Calculated properties

| compound | symmetry | functional | incompressibility [GPa] |
|---|---|---|---|
| TaVMo8Ge3Si3 | C2, No. 5 | PET-OMat-S (machine-learned potential) | 215 |
| Cd4Te3S | P-43m, No. 215 | Stillinger-Weber (force field) | 46 |
| Lu3ScGa2Al2O12 | R3, No. 146 | DFT (PBE) | 150 |
| Sn7Ge3Si2 | P3m1 | DFT (PBE) | 45 |
| NiAsP | Pca21, No. 29 | MACE-MPA-0 (machine-learned potential) | 133 |
| HfWO4 | Cmmm, No. 65 | DFT (PBEsol) | 254 |
| Li2ScBiS4 | C2/m, No. 12 | DFT (PBE) | 43 |
| CsReN2F2 | C2/c | PET-MAD-S 1.6 (machine-learned potential) | 29 |